## Au1 Ga1 Te2 (space group Ibam, No. 72), freestanding sheet, number of layers: 2
PBEsol+D3 results
electron affinity: 4.55 eV

## Sb1 Si1 Te3 (space group R-3, No. 148), freestanding sheet, number of layers: 4
HSE06+D3 results
electron affinity: 3.86 eV

## (100) Ga1 In1 O6 W1 surface (space group P-42$_{1}$m, No. 113), film thickness 4.7 Å
PBEsol results
electron affinity: 5.38 eV

## Hf2TiS4Se2, neutral Se-on-S antisite (next to 2 Hf and 1 Ti) in a sheet, 27-atom cell
HSEsol results
electron affinity: 5.23 eV

## I3 Np1 (space group Cmcm, No. 63), freestanding sheet, thickness 1 layer
HISS results
electron affinity: 3.74 eV

## (10-10) Cl6 Li1 Ti1 Tl2 surface (space group R-3, No. 148), film thickness 4.0 Å
LDA results
remark: doubtful: the smearing may have much effect on the result
electron affinity: 3.87 eV

## (100) Cu2 O2 Se2 Sr2 Zn1 surface (space group I4/mmm, No. 139), film thickness 6.0 Å
r2SCAN results
electron affinity: 2.99 eV

## Cs2NiCl5 (space group I4mm), (100) surface, 18.0 Å film
r2SCAN results
electron affinity: 5.90 eV

## (100) O6 Ti1 Zr2 surface (space group P4$_{2}$/mnm, No. 136), film thickness 7.1 Å
HSE06 results
electron affinity: 4.10 eV

## (100) Hg4 Mg1 S1 Te4 surface (space group Imm2, No. 44), film thickness 9.1 Å
mBEEF results
electron affinity: 4.82 eV

## (010) Cs1 Pd1 Rb1 S2 surface (space group Imm2, No. 44), film thickness 11.0 Å
r2SCAN results
electron affinity: 3.42 eV

## Bi3SbTe6 (space group P21/m), (010) surface, 4.3 Å film
PBEsol results
electron affinity: 3.84 eV